First-principles data

Formula & Space group & Method & Result \\
\hline
AuPtPd & C2/m & DFT-r2SCAN & colour parameter L* 86; color coordinate a* 1; b* coordinate in CIELAB colour space 5; CIE 1976 a,b chroma 5 \\
ordered TlTe$_{0.5}$S$_{1.5}$ & Pnma & r2SCAN+rVV10 & thallium 6s occupation number per atom 1.9; Tl 6s-band center vs. VBM (occupied states) -4.32 eV; thallium 6p occupation number per atom 1.0; tellurium 5s occupation number per atom 1.8; Te 5s-band center vs. VBM (occupied states) -12.02 eV; tellurium 5p occupation number per atom 3.2 \\
Y$_3$SrSe$_4$ & Cmmm & r2SCAN+rVV10 & interband ε$_2$ at 0.5 eV 33; interband ε$_2$ at 0.75 eV 9.2; interband ε$_2$ at 1 eV 3.4; interband ε$_2$ at 1.25 eV 2.0; interband ε$_2$ at 1.5 eV 1.6; interband ε$_2$ at 2 eV 1.4 \\
BaK$_2$S$_{12}$O$_{12}$ & P2/c & DFT-HSE06 & calculated min. direct gap 3.99 eV; calculated band gap with SOC 3.95 eV \\
Pt$_5$Mn$_2$Si & Pbam & DFT-r2SCAN & average volume per atom 14.6 Å^3/atom \\
half-Heusler CoMnSb & F$\bar{4}$3m & DFT-r2SCAN & average volume of manganese atoms by Bader partitioning 12.6 Å^3; average volume of cobalt atoms by Bader partitioning 14.2 Å^3; average volume of antimony atoms by Bader partitioning 23.2 Å^3 \\
Ti4CrGa3 & I4/mmm & DFT-r2SCAN & bulk modulus B 142 GPa \\
ordered W$_{2.5}$Mo$_{0.5}$Cr$_2$ & P4/mmm & DFT-r2SCAN & net magnetic moment μ 0.03 μ_B/atom \\